DFT results

zinc-blende Ge0.5Si0.5, Au dopant on a Ge site
functional: HSE06
d_min(Au–Si), q = +1: 2.38 Å
gold displacement from the lattice site in the +1 charge state: 0.17 Å
d_min(Au–Si), q = 0: 2.37 Å
gold displacement from the lattice site in the 0 charge state: 0.14 Å
d_min(Au–Si), q = -1: 2.36 Å
gold displacement from the lattice site in the -1 charge state: 0.09 Å